Calculated properties

ωB97M-V//PBE0-D3(BJ) predicts that the gas-phase reaction MoOF3 + H2 → Mo(O)HF2 + HF (remark: not checked against measurements) has a HTS − ΣH(separated reactants) at 298 K, one step of 92.6 kJ mol⁻¹, a ΔG^‡ at 298 K, 1 bar for one step, referenced to isolated reactants of 131 kJ mol⁻¹, a ΔG^‡ at 500 K, 1 bar for one step, referenced to isolated reactants of 157 kJ mol⁻¹ and a ΔG^‡ at 700 K, 1 bar for one step, referenced to isolated reactants of 183 kJ mol⁻¹.
HSE gives a substitutional Cl impurity at the Se site in wurtzite CdSe in P63mc (remark: this method missed its lab check) a maximum stable charge state, q_max of 1 e and a lowest stable net charge of 0.00 e.
HSE06 (relaxed in HSE06) predicts that an O vacancy in amorphous In-Ga-Zn oxide (In:Ga:Zn = 10:1:1) (22 sampled sites that can trap electrons, Fermi level at the conduction band minimum) (remark: a learned potential made the glass; not checked against measurements) has a site fraction with stable q = +2 of 86 % and a site fraction with stable q = 0 of 14 %.
LAK on r2SCAN geometries gives a Ga atom (bonded to 4 O; 3.07 Å from the defect) at interstitial H (charge -1; as a hydroxyl; nearest metals In at 2.6 Å, In at 2.6 Å, Ga at 2.7 Å, Ga at 2.8 Å and In at 2.8 Å) in InGaZnO4 (amorphous, low density, 5.24 g/cm³) (remark: such values missed their lab check; a learned potential made the glass; metals trap two of the electrons, and in HSE06 such forms are almost never as stable as charge +1) a nuclear quadrupole coupling constant C_Q of ⁷¹Ga of 21.0 MHz.
r²SCAN predicts that a substitutional C impurity at the O site paired with the H interstitial in orthorhombic HfO2 in Pca21 (charge -3, at a 4-fold site of O, C1 symmetry, atom: the defect's C, with 4 Hf as neighbours) has an Einstein frequency along the stiffest axis (all other atoms fixed) of 803 cm^-1, a middle principal Einstein frequency of the atom with the rest of the lattice held fixed of 723 cm^-1 and an Einstein-oscillator wavenumber ν̃_E for one atom vibrating along its axis of smallest force constant in an otherwise rigid lattice of 669 cm^-1.
r²SCAN predicts that an O vacancy occupied by a single H atom in amorphous In-Sn-Zn-O (In:Sn:Zn = 3:1:2) (averaged across sites) (remark: a learned potential made the glass; not checked against measurements; leaves out levels buried in the valence band, so may be too shallow; some of its traps are shallow in r2SCAN, and may ionise in a larger cell) has an ε_def − E_CBM (occupied Kohn-Sham level), q = -1 of 0.06 eV.
r2SCAN on HSE06 geometries predicts that F on O's site next to interstitial H in monoclinic ZrO2 in P21/c (charge +1, spin 1/2, on the O site with 3 Zr at a mean 2.09 Å, about C1 symmetry, nucleus: F with 3 Zr at 2.21 to 2.29 Å, 1 H at 2.31 Å and 1 O at 2.49 Å, part of the defect, 2.23 Å from the atom with the most spin) (remark: this charge is never the stable one) has a Voronoi atomic spin population ρ of 0.009 electrons.
HSE06 (partly with r2SCAN force constants) + T-matrix and Boltzmann transport predicts that a substitutional Ba impurity at the Al site in α-Al2O3 (off-centre Ba configuration, q = -1, n_def = 1 × 10^20 cm^-3, phonon–electron scattering omitted) (remark: the same calculation in r2SCAN missed its lab check on dopants that give free carriers) has a mean rate of pure mass-difference scattering of phonons by defects at 2 THz of 1.8 ns⁻¹, a mean rate of pure mass-difference scattering of phonons by defects at 3 THz of 19 ns⁻¹, a mean rate of pure mass-difference scattering of phonons by defects at 4 THz of 220 ns⁻¹, a mean rate of pure mass-difference scattering of phonons by defects at 6 THz of 120 ns⁻¹, a mean rate of pure mass-difference scattering of phonons by defects at 8 THz of 73 ns⁻¹ and a mean rate of pure mass-difference scattering of phonons by defects at 12 THz of 42 ns⁻¹.
transition-state theory on ωB97M-V//r2SCAN+rVV10 predicts that the reaction O-SiMe3* + BCl3 → O-BCl2* + SiMe3Cl (inhibitor's displacement; following O-H* + SiMe3(NMe2) → O-SiMe3* + HNMe2; the grafted Si is bonded to one O of the surface) on hydroxylated α-cristobalite SiO2(101) with 4.9 single silanols per nm² (1.63 nm² simulation cell) (remark: not checked against measurements) has a log10 of the gas-surface reaction rate in s⁻¹ per free site at a reactant gas pressure of 1 Torr and 100 °C of -16.1, a log10 of the gas-surface reaction rate in s⁻¹ per free site at a reactant gas pressure of 1 Torr and 200 °C of -12.9, a log10 of the gas-surface reaction rate in s⁻¹ per free site at a reactant gas pressure of 1 Torr and 300 °C of -10.7, a log10 of the gas-surface reaction rate in s⁻¹ per free site at a reactant gas pressure of 1 Torr and 400 °C of -9.2, a log10(k/s⁻¹) from the adsorbed state at 100 °C of -12.5 and a log10(k/s⁻¹) from the adsorbed state at 200 °C of -7.4.
r2SCAN+rVV10 gives the reaction [CH3O3S]* + Hf(NMe2)4 → NMe2* + [CH3O3S]Hf(NMe2)3* (Hf(NMe2)4 = tetrakis(dimethylamido)hafnium) at a full inhibitor layer of methanesulfonic acid (bound by MeSO3H → CH3SO3* + ½ H2; 5.7 per nm²), less one molecule per cell, on bare Ru(0001) (1.57 nm² cell) (remark: not checked against measurements) an ETS − E(separated reactants) of 0.88 eV and an activation barrier from the adsorbed state of 2.26 eV.
ωB97M-V//PBE0-D3(BJ) predicts that the gas-phase reaction SiMe3(OMe) + NH3 → SiMe3(NH2) + MeOH (remark: not checked against measurements) has an enthalpy of reaction at 298 K of 50.4 kJ mol⁻¹, a reaction free energy at 298 K and 1 bar of 45 kJ mol⁻¹, a reaction free energy at 500 K and 1 bar of 40 kJ mol⁻¹ and a reaction free energy at 700 K and 1 bar of 35 kJ mol⁻¹.
RPBE//rev-vdW-DF2 predicts that the reaction SiClOC(CH3)(CHC(CH3)(O))* → acac* + SiCl* on Ni/Si-terminated NiSi(111) (acac: acetylacetonate) (remark: not checked against measurements) has a reaction energy E_rxn, non-interacting separate adsorbates of -0.69 eV.